{"compound": "hexagonal Li2NbS4V", "space_group": "P-6m2, No. 187", "method": "SevenNet-0 (machine-learned potential)", "G_VRH [GPa]": 31.63, "Young's modulus (Voigt–Reuss–Hill average) [GPa]": 82.26, "elastic tensor component C11 [GPa]": 134.3, "elastic tensor component C12 [GPa]": 65.28, "elastic tensor component C13 [GPa]": 30.07, "elastic tensor component C33 [GPa]": 109.8}
{"compound": "hexagonal NaNbS2", "space_group": "P-6m2, No. 187", "system": "-2% equibiaxial strain in (0001)", "method": "r2SCAN", "m_e* [m0]": 0.52}
{"compound": "Y2Co3NiSi4", "space_group": "C222", "method": "PET-OMat-S (machine-learned potential)", "G_VRH [GPa]": 82.86, "Young's modulus (Voigt–Reuss–Hill average) [GPa]": 207.6, "Poisson's ratio from the Hill-averaged bulk and shear moduli": 0.253, "speed of sound (longitudinal, polycrystalline) [km/s]": 6.501, "S-wave velocity of the polycrystalline material [km/s]": 3.739, "θ_D^el [K]": 504.3}
{"compound": "orthorhombic As2Ga4NP", "space_group": "Pmm2, No. 25", "method": "r2SCAN", "V/N [Å³/atom]": 18.9}
{"compound": "TmTlTe2", "space_group": "R-3m", "method": "LDA+U", "remark": "not the ground state", "net spin moment [μB per atom]": 0.33}
{"compound": "hexagonal AlOTi2", "space_group": "P63/mmc, No. 194", "method": "MACE-MPA-0 (machine-learned potential)", "E_f [eV/atom]": -1.53}
{"compound": "K2HgSiTe4", "space_group": "I-42m", "system": "+0.75% uniaxial strain along [001]", "method": "HSE06", "calculated direct band gap [eV]": 1.700, "energy relative to the unstrained structure [meV atom⁻¹]": 0.277, "stress along the uniaxial loading direction (positive for tension) [GPa]": 0.372}
{"compound": "stannite CdCu2GeSe4", "space_group": "I-42m, No. 121", "system": "-3% equibiaxial strain in (100)", "method": "HSE06", "V/N [Å³/atom]": 22.8}
{"compound": "LaAlWO6", "space_group": "P312", "method": "PBEsol", "m_e* [m0]": 1.17}
{"compound": "tetragonal C4Cr4Sc", "space_group": "I4/m, No. 87", "system": "lattice fixed to that of YCr4C4", "method": "PBEsol+DMFT", "calculated band gap [eV]": 0.00}
{"compound": "CrRh3", "space_group": "Pm-3m", "method": "MN15-L", "remark": "doubtful", "density of states within about 0.2 eV of the Fermi energy [states/eV per atom]": 1.038, "average v_F [10⁵ m/s]": 4.732, "spin polarization P close to the Fermi level [%]": 23.62, "highest spin magnetic moment among all atomic sites [μ_B]": 3.486}
{"compound": "monoclinic O8PbSn3", "space_group": "Pm, No. 6", "system": "+2% equibiaxial strain in (001)", "method": "r2SCAN", "unit-cell edge length a [angstrom]": 5.551, "length of lattice vector b [angstrom]": 3.443, "lattice parameter c [angstrom]": 7.709, "density [g cm⁻³]": 7.791, "mean nearest-neighbour (NN) spacing [angstrom]": 2.119, "minimum first-shell distance around Sn [angstrom]": 2.093}
{"compound": "tetragonal AgAlInLiS4", "space_group": "I-4, No. 82", "system": "under +0.75% shear between [001] and [100]", "method": "evGW0@r2SCAN", "calculated band gap [eV]": 3.42}
{"compound": "MgLa3O", "space_group": "Pm-3m", "system": "-1% uniaxial strain along [001]", "method": "HSE06", "calculated band gap [eV]": 0.00}
{"compound": "RuCuAl4", "space_group": "P4/mmm", "system": "+0.75% biaxial strain in the (001) plane", "method": "PBEsol", "density of states within about 0.2 eV of the Fermi energy [states/eV per atom]": 0.451, "energy relative to the unstrained structure [meV atom⁻¹]": 0.801, "average in-plane stress (tensile positive) [GPa]": 1.194}
{"compound": "tetragonal GaH5Na2", "space_group": "P4/mmm, No. 123", "system": "lattice fixed to that of Na2AlH5", "method": "PBEsol", "calculated band gap [eV]": 0.17}
{"compound": "hexagonal CSiZr2", "space_group": "P63/mmc, No. 194", "system": "under biaxial strain of +1% in the (0001) plane, other dimensions fixed", "method": "r2SCAN", "mean nearest-neighbour (NN) spacing [angstrom]": 2.460, "minimum first-shell distance around C [angstrom]": 2.327, "distance from carbon to the furthest atom in its first coordination sphere [angstrom]": 2.327}
{"compound": "orthorhombic MgMn2SeTe2", "space_group": "Immm, No. 71", "method": "SevenNet-0 (machine-learned potential)", "remark": "not the ground state", "V/N [Å³/atom]": 23.7}
{"compound": "orthorhombic Cd2HgS3", "space_group": "Imm2, No. 44", "method": "MACE-MPA-0 (machine-learned potential)", "bulk modulus [GPa]": 50}
{"compound": "orthorhombic Fe2Ni3Pd3", "space_group": "Pmmm, No. 47", "system": "under biaxial strain of -3% in the (001) plane, other dimensions fixed", "method": "HSE06", "net spin moment [μB per atom]": 1.30}
{"compound": "monoclinic PtS4Zr", "space_group": "P2/m, No. 10", "method": "TPSSh", "calculated band gap [eV]": 1.29}
{"compound": "rhombohedral Ag", "space_group": "R-3m, No. 166", "method": "rev-vdW-DF2", "density of states within about 0.2 eV of the Fermi energy [states/eV per atom]": 0.275, "average v_F [10⁵ m/s]": 13.56}
{"compound": "rhombohedral Cd2Pb5Se2Te5", "space_group": "R3m, No. 160", "method": "PBEsol", "E_f [eV/atom]": -0.38}
{"compound": "monoclinic SeTeZr", "space_group": "C2/m, No. 12", "system": "-0.8% [010] uniaxial strain", "method": "rev-vdW-DF2", "density of states within about 0.2 eV of the Fermi energy [states/eV per atom]": 0.194, "energy relative to the unstrained structure [meV atom⁻¹]": 0.461, "stress along the uniaxial loading direction (positive for tension) [GPa]": -0.578}